Cd₆S₂Se₃Te [Cm, #8] by MACE-MPA-0 (machine-learned potential) -> formation energy -0.60 eV per atom
V₂TaS₃Se₃ [Cm, #8] by PET-OMat-S (machine-learned potential) (remark: doubtful: it includes the strain energy of another functional's geometry) -> formation energy -0.83 eV per atom
Mg4CdHgZn2Se8 [Pm] by PET-MAD-S 1.6 (machine-learned potential) -> formation energy -1.06 eV per atom
NiPd₂CoSi₄ [Pm, #6] by HSE06 hybrid DFT (remark: doubtful: it includes the strain energy of another functional's geometry) -> formation energy -0.49 eV per atom
ordered Mg₀.₅Zn₀.₅O [Pmmn, #59] by RPA@r²SCAN -> formation energy -2.35 eV per atom
Zr₂HfInN₄ [P2/m, #10] by GGA-PBEsol -> formation energy -1.24 eV per atom
IrTi₃N [Pm3̄m, #221] by HSE06 hybrid DFT (remark: doubtful: it includes the strain energy of another functional's geometry) -> formation energy -1.27 eV per atom
PdZr₃Hf₃Sb₂ [P6̄2m, #189] by PET-OMat-S (machine-learned potential) -> formation energy -0.57 eV per atom